With DFT-HSE06, we obtain for a (10-10) film of AlSiO3 (about 8 Å thick (on the ordered crystal's own axes), with Se for the outermost O) a VBM depth below vacuum of 5.6 eV.
With DFT-PBEsol, we obtain for monoclinic LiBaGaP2 (110) (space group C2/m) (thickness t = 7.6 Å) a VBM depth below vacuum of 4.0 eV.
Calculations on monoclinic Ni2PtF8 (100) (space group C2/m) (thickness t = 9.2 Å) with HISS (remark: not the ground state) yield a VBM depth below vacuum of 9.6 eV.
With DFT-PBEsol, we obtain for the (100) surface of TiGeO4 (space group I-4m2) (5.6 Å film) a VBM depth below vacuum of 6.8 eV.
Calculations on the (110) surface of SnGe2 (space group Imma) (9.9 Å film, hydrogen-capped) with DFT-PBEsol yield a VBM depth below vacuum of 4.6 eV.
With HSEsol, we obtain for rhombohedral hexalithium uranate (10-11) (space group R-3m) (thickness t = 15.5 Å) a VBM depth below vacuum of 5.8 eV.
With DFT-PBEsol, we obtain for a Nb substitutional on Re in a sheet of ZrReS4 (1/6 substitution) a VBM depth below vacuum of 5.7 eV.
Calculations on monoclinic AuCuSeS3 (001) (space group P21/m) (thickness t = 7.6 Å) with HSE03+SOC yield a VBM depth below vacuum of 5.6 eV.
Calculations on a thin (110)-oriented layer of HgZnS2 (slab thickness of about 8 Å, indexed in the ordered cell, S atoms nearest the surface replaced with Se) with DFT (LDA) yield a VBM depth below vacuum of 5.7 eV.
Calculations on the (11-20) surface of MgPb4S2Se3 (space group R3m) (4.2 Å film) with vdW-DF2 (remark: doubtful: the cells may differ in a second way, such as a distortion that only some of them made, so their differences needn't come from the stated change) yield a VBM depth below vacuum of 5.1 eV.
Calculations on orthorhombic perovskite bismuth indate (010) (space group Pna21) (thickness t = 11.3 Å) with DFT-r2SCAN yield a VBM depth below vacuum of 5.8 eV.
With DFT-HSE06, we obtain for trigonal MgCd2S3 (10-10) (space group P-3m1) (thickness t = 6.5 Å) a VBM depth below vacuum of 5.3 eV.
With DFT (LDA), we obtain for orthorhombic AgSnInSe3 (010) (space group Cmcm) (thickness t = 13.4 Å) a VBM depth below vacuum of 5.2 eV.
With DFT-PBEsol, we obtain for the (100) surface of Zn2SiO4 (space group I-42m) (11.8 Å film) a VBM depth below vacuum of 7.8 eV.
With DFT-HSE06, we obtain for tetragonal CdHg4SSe4 (100) (space group I-4m2) (thickness t = 4.3 Å) a VBM depth below vacuum of 6.0 eV.
With DFT-HSE06, we obtain for a (10-10) film of CaAuSb (about 8 Å thick) (remark: doubtful: this k-mesh is coarse for a metal) a VBM depth below vacuum of 4.5 eV.